Simulation summary

crystal; space group; case; theory; formation energy [eV per atom]; lab value
CaMnRh2O6; P63/mcm; -; r²SCAN+U; -1.7; -
BiVO4; No. 36; -; PBE; -1.9; -
MnO2; P-31m; -; r2SCAN; -1.9; MnO2 (pyrolusite, P42/mnm): formation enthalpy = -520.9 kJ/mol (298 K)
NiAs2O6; No. 162; -; r²SCAN+U; -1.4; -
Ho3Au4Sb4; No. 121; -; r2SCAN; -0.8; -
CsFe2F7; No. 71; -; r²SCAN+U; -2.7; -
YMn4Fe8; No. 42; -; r2SCAN; 0.0; -
EuCuBi; No. 194; -; r2SCAN; -0.6; -
HgIBr; Cmc21; -; r²SCAN+D4; -0.4; -
Ta2VCoB4; No. 38; -; r2SCAN; -0.6; -
CaO2; No. 15; -; r2SCAN; -2.2; CaO2 (CaC2 type, I4/mmm): formation enthalpy = -157.5 kcal/mol (298 K)
NaPrPtSn; No. 216; -; r2SCAN; -0.8; -
ThPt2Al2; No. 129; -; r2SCAN; -1.2; -
BaGaCl5; No. 125; -; PBE; -1.8; -
AgSO4; C2/c; -; r2SCAN; -1.0; -
HgPt(CN)2; No. 71; -; r²SCAN+D4; 0.5; -
Pt4AlSi; No. 166; -; r2SCAN; -0.9; -
SrMg2Bi2; P-3m1; -; r²SCAN+rVV10; -0.8; -
RbTlRe2O8; No. 82; -; r²SCANh; -1.8; -
LiSr3Rh; No. 194; -; r²SCAN+rVV10; -0.1; -
K2PdBr2Cl2; No. 65; -; r²SCAN+rVV10; -1.5; -
RbPt3Hg4Bi; P6/mmm; -; r2SCAN; -0.2; -
NaAgS; P4/nmm; -; r2SCAN; -0.7; -
Li2MnGeO4; No. 31; -; r2SCAN; -2.1; -
MnNbBr6; No. 162; -; r²SCAN+U; -1.1; -
LuBeSi; No. 194; -; PBE; -0.6; -
EuMgPBr; No. 166; -; r²SCAN+rVV10; -1.6; -
NaLi2Bi; Fm-3m; -; r²SCAN+rVV10; -0.6; -
Rb2AgRhCl6; No. 225; -; r²SCAN+rVV10; -1.5; -
P2S3; I213; no spin; r2SCAN; -0.1; P2S3 (phase not stated): formation enthalpy = -19.2 kcal/mol, or -0.167 eV/atom (relative to white phosphorus)
NiCr(PO4)2; No. 12; -; r2SCAN; -2.1; -
NpTc2Al; No. 225; -; r2SCAN; -0.3; -